Task: estimate the ωB97M-V//r2SCAN+rVV10 result for a full inhibitor layer of 3-hexyne (bound by hexyne + H* → C6H11*) on amorphous SiO₂ film surface with an areal OH density of 4.1/nm² (1.45 nm² cell, 3.4 molecules per nm²) (remark: r2SCAN+rVV10 missed its lab check on layers' densities and losses; one patch of a glass that a learned potential made; the slab has a lower form; this layer may not form).
Answer: mean ΔE_rxn per molecule -1.46 eV

Task: estimate the rev-vdW-DF2//r2SCAN+rVV10 result for a full inhibitor layer of (dimethylamino)dimethyl(octyl)silane (bound by SiMe2(nOct)(NMe2) + H* → SiC10H23* + C2H7N) on amorphous Al₂O₃ film surface with an areal OH density of 7.2/nm² (1.11 nm² cell, 2.7 molecules per nm²) (remark: r2SCAN+rVV10 missed its lab check on layers' densities and losses; one patch of a glass that a learned potential made; the slab has a lower form).
Answer: mean ΔE_rxn per molecule -1.24 eV and adsorption reaction energy of the weakest-bound molecule in the layer (negative = exothermic) -1.14 eV

Task: estimate the optB88-vdW//r2SCAN+rVV10 result for a full inhibitor layer of dichlorodimethylsilane (bound by SiMe2Cl2 + H* → SiC2H6Cl* + HCl) on a-Si₃N₄ with 4.3 NH₂/nm² and 4.3 NH/nm² (1.16 nm² cell, 2.6 molecules per nm²) (remark: r2SCAN+rVV10 missed its lab check on layers' densities and losses; one patch of a glass that a learned potential made; the slab has a lower form).
Answer: mean ΔE_rxn per molecule -0.12 eV and adsorption reaction energy of the weakest-bound molecule in the layer (negative = exothermic) 0.04 eV

Task: estimate the rev-vdW-DF2//r2SCAN+rVV10 result for a full inhibitor layer of pentanenitrile (bound by BuCN → C5H8N* + ½ H2) on clean Ru(0001) (1.57 nm² cell, 2.5 molecules per nm²) (remark: r2SCAN+rVV10 missed its lab check on layers' densities and losses).
Answer: mean ΔE_rxn per molecule -1.24 eV and adsorption reaction energy of the weakest-bound molecule in the layer (negative = exothermic) -0.90 eV

Q: What does r2SCAN+rVV10 give for a full inhibitor layer of diethyl sulfide (bound by Et2S → C4H9S* + ½ H2) on clean Cu(111) (1.48 nm² cell, 2.7 molecules per nm²) (remark: this method missed its lab check on layers' densities and losses; the full layer is unfavourable at 200 °C and 100 Pa)?
A: The mean ΔE_rxn per molecule is -0.26 eV and the adsorption reaction energy of the weakest-bound molecule in the layer (negative = exothermic) is -0.17 eV.

Q: What does RPBE//r2SCAN+rVV10 give for a full inhibitor layer of N,N-dimethylaniline (bound by PhNMe2 → C8H10N* + ½ H2) on clean Mo(110) (1.54 nm² cell, 2.0 molecules per nm²) (remark: r2SCAN+rVV10 missed its lab check on layers' densities and losses)?
A: The mean ΔE_rxn per molecule is -0.28 eV and the adsorption reaction energy of the weakest-bound molecule in the layer (negative = exothermic) is 0.35 eV.

Task: estimate the rev-vdW-DF2//r2SCAN+rVV10 result for a full inhibitor layer of chlorotrimethylsilane (bound by SiMe3Cl → SiC3H9* + Cl*) on TiN(100) (clean surface) (1.78 nm² cell, 2.2 molecules per nm²) (remark: r2SCAN+rVV10 missed its lab check on layers' densities and losses; its electronic state is in doubt).
Answer: mean ΔE_rxn per molecule -0.50 eV and adsorption reaction energy of the weakest-bound molecule in the layer (negative = exothermic) -0.31 eV

Q: What does rev-vdW-DF2//r2SCAN+rVV10 give for a full inhibitor layer of acetic acid (bound by AcOH + OH* → C2H3O2* + H2O) on amorphous WO₃ with an OH density of 4.1 nm⁻², as a model of native W oxide (1.46 nm² cell, 3.4 molecules per nm²) (remark: r2SCAN+rVV10 missed its lab check on layers' densities and losses; another form might fill its gaps; one patch of a glass that a learned potential made)?
A: The mean ΔE_rxn per molecule is 0.10 eV and the adsorption reaction energy of the weakest-bound molecule in the layer (negative = exothermic) is 0.33 eV.

Task: estimate the r2SCAN+rVV10 result for a full inhibitor layer of trichloro(propyl)silane (bound by Si(nPr)Cl3 → SiC3H7* + 3 Cl*) on clean W(110) (1.48 nm² cell, 1.3 molecules per nm²) (remark: this method missed its lab check on layers' densities and losses).
Answer: mean ΔE_rxn per molecule -5.35 eV and adsorption reaction energy of the weakest-bound molecule in the layer (negative = exothermic) -5.39 eV

Q: What does rev-vdW-DF2//r2SCAN+rVV10 give for a full inhibitor layer of acetic acid (bound by AcOH + OH* → C2H3O2* + H2O) on amorphous HfO₂ film surface with an areal OH density of 6.7/nm² (1.19 nm² cell, 6.7 molecules per nm²) (remark: r2SCAN+rVV10 missed its lab check on layers' densities and losses; one patch of a glass that a learned potential made)?
A: The mean ΔE_rxn per molecule is -0.26 eV and the adsorption reaction energy of the weakest-bound molecule in the layer (negative = exothermic) is 0.08 eV.

Task: estimate the RPBE//r2SCAN+rVV10 result for a full inhibitor layer of aniline (bound by aniline → aniline*) on clean Ir(111) (1.59 nm² cell, 1.3 molecules per nm²) (remark: r2SCAN+rVV10 missed its lab check on layers' densities and losses; one more molecule would fit).
Answer: mean ΔE_rxn per molecule -0.05 eV and adsorption reaction energy of the weakest-bound molecule in the layer (negative = exothermic) 0.24 eV

Q: What does optB88-vdW//r2SCAN+rVV10 give for a full inhibitor layer of 3-hexyne (bound by hexyne + H* → C6H11*) on Cu₂O(100) with a bridging OH density of 5.6 nm⁻², as a model of the native oxide on Cu (1.43 nm² cell, 2.8 molecules per nm²) (remark: r2SCAN+rVV10 missed its lab check on layers' densities and losses; this layer may not form)?
A: The mean ΔE_rxn per molecule is -1.74 eV and the adsorption reaction energy of the weakest-bound molecule in the layer (negative = exothermic) is -1.83 eV.

Task: estimate the r2SCAN+rVV10 result for a full inhibitor layer of butanethiol (bound by BuSH → C4H9S* + H*) on bare NiSi(010) slab cut from the Pnma cell with b as its shortest edge (1.13 nm² cell, 4.4 molecules per nm²) (remark: this method missed its lab check on layers' densities and losses; the slab has a lower form).
Answer: mean ΔE_rxn per molecule -1.97 eV and adsorption reaction energy of the weakest-bound molecule in the layer (negative = exothermic) -1.72 eV

Task: estimate the optB88-vdW//r2SCAN+rVV10 result for a full inhibitor layer of butanethiol (bound by BuSH → C4H9S* + H*) on bare C54 TiSi₂(001) surface (1.57 nm² cell, 5.1 molecules per nm²) (remark: r2SCAN+rVV10 missed its lab check on layers' densities and losses; the slab has a lower form).
Answer: mean ΔE_rxn per molecule -1.96 eV and adsorption reaction energy of the weakest-bound molecule in the layer (negative = exothermic) -1.49 eV

Task: estimate the RPBE//r2SCAN+rVV10 result for a full inhibitor layer of acetylacetone (enol) (bound by Hacac → C5H7O2* + ½ H2) on clean Pt(111) (1.67 nm² cell, 2.4 molecules per nm²) (remark: r2SCAN+rVV10 missed its lab check on layers' densities and losses; the first product reacted further).
Answer: mean ΔE_rxn per molecule 0.79 eV and adsorption reaction energy of the weakest-bound molecule in the layer (negative = exothermic) 1.23 eV

Q: What does ωB97M-V//r2SCAN+rVV10 give for a full inhibitor layer of acetic acid (bound by AcOH + OH* → C2H3O2* + H2O) on amorphous Ta₂O₅ film surface with an areal OH density of 4.7/nm² (1.27 nm² cell, 3.9 molecules per nm²) (remark: r2SCAN+rVV10 missed its lab check on layers' densities and losses; one patch of a glass that a learned potential made; the slab has a lower form)?
A: The mean ΔE_rxn per molecule is -0.28 eV and the adsorption reaction energy of the weakest-bound molecule in the layer (negative = exothermic) is -0.12 eV.

Task: estimate the HSE06-D3(BJ)//r2SCAN+rVV10 result for a full inhibitor layer of trimethoxy(propyl)silane (bound by Si(nPr)(OMe)3 + H* → SiC5H13O2* + CH4O) on amorphous TiO₂ film surface with an areal OH density of 4.1/nm² (1.46 nm² cell, 2.0 molecules per nm²) (remark: r2SCAN+rVV10 missed its lab check on layers' densities and losses; one patch of a glass that a learned potential made; sensitive to the site).
Answer: mean ΔE_rxn per molecule -1.10 eV and adsorption reaction energy of the weakest-bound molecule in the layer (negative = exothermic) -0.89 eV

Q: What does ωB97M-V//r2SCAN+rVV10 give for a full inhibitor layer of aniline (bound by aniline → C6H6N* + H*, opening a bond of the surface) on Si(100)-(2×1) with two H per dimer, one on each dimer atom (1.18 nm² cell, 3.4 molecules per nm²) (remark: r2SCAN+rVV10 missed its lab check on layers' densities and losses; this layer may not form)?
A: The mean ΔE_rxn per molecule is -0.83 eV and the adsorption reaction energy of the weakest-bound molecule in the layer (negative = exothermic) is -0.74 eV.